Simulation summary

| Crystal | Symmetry | Theory | Remark | Result |
|---|---|---|---|---|
| YZrB4 | P6/mmm | the RPA on formation and cohesion (on r²SCAN's orbitals) | from hcp Zr | ACFDT-RPA formation energy -0.86 eV per atom |
| Cu7Ge | Fm-3m | the RPA on formation and cohesion (on r²SCAN's orbitals) | - | ACFDT-RPA formation energy -0.01 eV per atom; RPA cohesive energy 3.34 eV per atom |
| LaPd6Sn4 | P-6m2 | the RPA on formation and cohesion (on r²SCAN's orbitals) | from white Sn | ACFDT-RPA formation energy -0.74 eV per atom |
| Sc2SbS | P63/mmc | the RPA on formation and cohesion (on r²SCAN's orbitals) | - | ACFDT-RPA formation energy -1.52 eV per atom; RPA cohesive energy 4.85 eV per atom |